{"compound": "the reaction Mo(CH2CHCH2)(Cp)* → Mo(CH2CHCH2)* + (Cp)* on Mo(111)", "method": "optB88-vdW//rev-vdW-DF2", "remark": "the same calculation in rev-vdW-DF2 missed its lab check; DFT didn't follow the whole path", "ETS − EIS, with the adsorbed reactant as initial state [eV]": 0.94}
{"compound": "CH₂C(CH₂)CH₂O* → CH₂C(CH₂)CHO* + H* on Ru(10-11)", "method": "rev-vdW-DF2", "remark": "not checked against measurements", "reaction energy with each species adsorbed separately [eV]": -0.58}
{"compound": "unsaturated Si bond (backing atoms Ge, Ge, Si) in the vicinity of the boundary between HfO₂/SiO₂ and Si₀.₇₅Ge₀.₂₅(001) constrained to the Si in-plane lattice parameter", "system": "0.6 Å into the Si0.75Ge0.25 from interface 4, the lower (001) face of Si0.75Ge0.25 against SiO2, total charge +1, reaction: Si-H + H on an anion → bare Si + H2", "method": "r²SCAN + transition-state theory with a kT/h prefactor", "remark": "one path at one site in one model; the same calculation in HSE06 missed its lab check", "log10(k_forward [s⁻¹]), ZPE included, at 125 °C": 9.7, "log10(k_forward [s⁻¹]), ZPE included, at 400 °C": 11.2}
{"compound": "N occupying the oxygen site in a-InGaZnO₄ cooled from the melt at 270 K/ps", "system": "O site with Ga–O = 1.82 Å and In–O = 2.13, 2.18 Å before defect formation", "method": "r²SCAN", "remark": "a learned potential made the glass; not checked against measurements, and a related check on crystals missed; one site in one model", "energy of the oxygen vacancy filling reaction with half a molecule of N₂ (defect charge 0 unfilled and -1 filled, Fermi level at the conduction band minimum, negative if favoured) [eV]": 0.84, "energy of the oxygen vacancy filling reaction with half a molecule of N₂ (defect charge +2 unfilled and -1 filled, Fermi level at the conduction band minimum, negative if favoured) [eV]": 1.02}
{"compound": "amorphous In-Ga-Zn-O (In:Ga:Zn = 1:2:1)", "system": "O atom (bonded to 1 In, 1 Ga and 2 Zn; 3.09 Å from the defect) at interstitial H (charge -1; as H on metal; nearest metals Ga at 1.6 Å, Zn at 2.1 Å, Ga at 2.7 Å, Ga at 3.1 Å and Ga at 3.2 Å)", "method": "r²SCAN", "remark": "such values missed their lab check; a learned potential made the glass; usually not the lowest form at this charge; includes a lasting rearrangement of the glass", "¹⁷O quadrupolar coupling constant C_Q [MHz]": -1.88, "η (EFG)": 0.81}
{"compound": "Cu", "space_group": "Fm-3m", "system": "cleavage fracture along a (111) sheet of N_i defects, Γ_N = 4.52 nm⁻² (1 per 4 primitive 2D cells), cell charge q = 0, cleaved between atomic planes spaced by 2.06 Å", "method": "r²SCAN", "remark": "not checked against measurements", "change in unrelaxed cleavage energy per N atom with respect to the pristine crystal [eV]": -0.28, "peak tensile stress in unrelaxed cleavage [GPa]": 21.8, "relative change in maximum cleavage stress compared with the pristine crystal [%]": -2.2}
{"compound": "2×1-reconstructed Si₀.₅Ge₀.₅(100) surface, one H per dimer atom", "system": "etch step (*Ge)2(*GeH)SiH + H(g) → (*Ge)2SiH2 + *GeH• (H• breaking the Si-Ge dimer bond, from the Si side), initial bond lengths at one Si site: Si–H 1.49 Å, Si–Ge 2.38, 2.39, 2.44 Å, cell area 1.22 nm²", "method": "HSE06-D3(BJ)//r²SCAN+rVV10", "remark": "not checked against measurements; one random arrangement of the alloy", "E(product) − E(separated reactants) [eV]": -1.38}
{"compound": "amorphous In-Ga-Zn oxide (In:Ga:Zn = 10:1:1)", "system": "In atom (neighbours O at 2.07, 2.22, 2.26, 2.29 and 2.30 Å; H at 1.81 Å; nearest metal In at 3.14 Å; 1.81 Å from the defect) at an O vacancy holding two H (charge 0; as two H on metals; the missing O was bonded to 4 In; nearest metals In at 2.1 Å, In at 2.2 Å, In at 2.3 Å, In at 2.3 Å and In at 3.4 Å)", "method": "HSE06 on r²SCAN geometries", "remark": "such values missed their lab check, which had only other elements; a learned potential made the glass", "¹¹⁵In quadrupolar coupling constant C_Q [MHz]": -323, "η (EFG)": 0.60}
{"compound": "SO₂(OH)⁺ + F dissociation pathway of isolated FSO₃H⁺", "system": "parent molecule: fluorosulfonic acid", "method": "ωB97M-V//ωB97X-D3(BJ)", "remark": "not checked against measurements", "energy change on dissociation at 0 K [eV]": 2.03}
{"compound": "freestanding ZrO₂ membrane with (010) faces and 6 cation layers, derived from the antipolar orthorhombic Pbca polymorph", "system": "indices based on a 10.1 × 5.3 × 5.1 Å unit cell, -1.5% in-plane biaxial strain, no adsorbates", "method": "r²SCAN+rVV10", "remark": "the same calculation in HSE06 missed its lab check; the k-mesh can miss a band edge", "IE from the bulk valence band edge (two-face mean) [eV]": 8.23}
{"compound": "Ru dissolved interstitially in amorphous silicon nitride SiN:H with 20% H", "system": "charge state -1, ground-state site in each structural model, averaged over models", "method": "r²SCAN", "remark": "the glass is a bond-switching model", "QB(Ru) [e]": -0.23, "total spin magnetic moment [μ_B]": 1}
{"compound": "amorphous SiO2 with 4.1 OH per nm²", "system": "reaction [C5H8N2]H* + RuO4 → [C5H8N2]ORuO2(OH)* at a full inhibitor layer of 1,3-dimethylimidazol-2-ylidene (bound by IMe + H* → C5H9N2*; 0.7 per nm²), 1.45 nm² cell, gas at 10 Pa", "method": "transition-state theory on optB88-vdW//r²SCAN+rVV10", "remark": "not checked against measurements; one patch of a glass that a learned potential made; the slab has a lower form; with estimated vibrations", "log10 of the net turnover frequency in s⁻¹ at 150 °C, neglecting competing reactions": -5.0, "log10 of the net turnover frequency in s⁻¹ at 250 °C, neglecting competing reactions": -4.0, "log10 of the net turnover frequency in s⁻¹ at 350 °C, neglecting competing reactions": -3.3}
{"compound": "Ge(001)–Al₂O₃ interface", "system": "Ge atom (bonded to 1 O at 1.75 Å and 3 Ge at 2.44 to 2.48 Å; 0.7 Å into the Ge from the interface) in a stack", "method": "r²SCAN ΔSCF on HSE06 geometries", "remark": "atoms' shifts narrowly missed their lab check; one small model of the interface", "Ge 2p XPS peak shift towards higher binding energy from the average position inside the elemental germanium [eV]": 0.20}
{"compound": "gaseous LaEtCl2", "system": "name: dichloro(ethyl)lanthanum", "method": "ωB97X-D3(BJ)", "La partial atomic charge (Hirshfeld) [e]": 0.89, "q_Hirshfeld(Et) [e]": -0.18, "Hirshfeld partial charge on each chlorine atom [e]": -0.35}
{"compound": "niobium arsenide NbAs", "space_group": "I4₁md", "system": "freestanding 0.59 nm thick membrane with (001) surface orientation, made, asymmetric slab of 4 atomic layers, Nb-terminated top surface", "method": "RPBE on rescaled r²SCAN geometries", "density of states at the Fermi level [states/(eV atom)]": 0.589}
{"compound": "B20 RuSi", "system": "Se_{Si}", "method": "HSE06", "distance between Se and its nearest neighbor Ru in the +2 charge state [angstrom]": 2.36, "off-center displacement of Se (charge state +2) [angstrom]": 0.02, "distance between Se and its nearest neighbor Ru in the +1 charge state [angstrom]": 2.37, "off-center displacement of Se (charge state +1) [angstrom]": 0.02}
{"compound": "MnP-type NiSi", "space_group": "Pnma", "system": "diffusion of Ni-site Zr via Ni vacancies, path: the lowest for long-range travel along one line", "method": "r²SCAN", "remark": "a rival form or path lies close; not checked against measurements", "lowest principal value of the migration dipole tensor, P_saddle − ⟨P_ground⟩ with the ground state averaged over its orientations (positive when it dilates the lattice) [eV]": -2.0, "intermediate principal component of the activation elastic dipole, saddle point minus orientation-averaged ground state (positive if it expands the crystal) [eV]": 2.8, "highest principal value of the activation elastic dipole tensor (saddle point minus orientation-averaged ground state, positive for expansion) [eV]": 22.5}
{"compound": "first intermediate in the aqueous cleavage of the Si-O bond of Si(OSi(OH)3)2(OH)-OSi(OH)3 (a cluster model of SiO2) by OH⁻", "system": "3 further explicit waters, etchant at 1 mol/L, associative path; at this point: adduct", "method": "B3LYP-D4/C-PCM", "r(Si–O_leaving) [angstrom]": 1.655}
{"compound": "tantalum phosphide TaP", "space_group": "I4₁md", "system": "freestanding 2.28 nm thick membrane with (001) surface orientation, made, at 300 K, transport along the less conducting in-plane <100> axis, 16 atomic planes, top and bottom surfaces differ, upper one terminated by Ta", "method": "PBEsol + non-self-consistent spin-orbit coupling on rescaled r²SCAN geometries", "remark": "not checked against measurements; functionals differ widely on its moments", "G_ball/W (ΔEF = -0.2 eV) [G₀/nm]": 11.2, "G_ball/W (ΔEF = -0.1 eV) [G₀/nm]": 9.57, "G_ball/W (ΔEF = +0.1 eV) [G₀/nm]": 7.08, "G_ball/W (ΔEF = +0.2 eV) [G₀/nm]": 5.73}
{"compound": "gas-phase dissociative electron attachment e⁻ + Ir(Me-amd) → Ir + Me-amd⁻", "system": "Me-amd: N,N'-dimethylacetamidinato", "method": "ωB97M-V//ωB97X-D3(BJ)", "remark": "not checked against measurements; includes a large, rough spin-orbit shift", "thermochemical threshold at 0 K [eV]": 1.24}
{"compound": "Al substituting for Cu at the (112)[1-10] symmetric tilt grain boundary in θ-CuAl2", "system": "one antisite atom per 0.83 nm²", "method": "r²SCAN", "remark": "not checked against measurements; the fracture surfaces are metastable", "Rice-Wang change in reversible work of separation per antisite atom (negative if embrittling), with no redistribution of the antisite atom after cleavage [eV]": -0.27, "change in the work of separation per area (antisite atom left where the cleavage finds it) [J/m²]": -0.05, "free-surface segregation energy from a substitutional site in bulk CuAl2 (negative if bound) (antisite atom left where the cleavage finds it) [eV]": -0.47}
{"compound": "AlN(10-10), with one NH2 on each top Al and one H on each top N", "system": "band of the Al-N stretch of NH2 bonded to Al (mixed with the motion of the slab's own bonds; the lower in wavenumber of 2 such; 2 modes per cell) at the reacting site before the step N-H* + Hf(NMe2)4 → N-Hf(NMe2)3* + HNMe2, 0.9 nm² cell", "method": "rev-vdW-DF2", "d_avg of the bonds involved in the stretching mode [angstrom]": 1.844}
{"compound": "fragmentation of adsorbed CH₂NH₂ into CH₂ and NH₂ adspecies on Si-terminated CoSi₂(111)", "method": "rev-vdW-DF2", "length of the breaking C-N bond in the transition state [angstrom]": 2.09, "absolute value of the transition-state imaginary frequency, frozen slab [cm^-1]": 396, "net Bader charge of the adsorbate at the transition state [e]": -0.74, "zero-point vibrational energy correction to the forward reaction barrier [eV]": -0.13}
{"compound": "OH-covered m-HfO₂(-111) (terminal hydroxyls: 2.3 nm⁻², bridging hydroxyls: 2.3 nm⁻²)", "system": "MoO2Cl2 adsorbed, 1.31 nm² supercell", "method": "rev-vdW-DF2//r²SCAN+rVV10", "remark": "not checked against measurements", "energy of molecular adsorption, with negative values meaning bound [eV]": -1.89}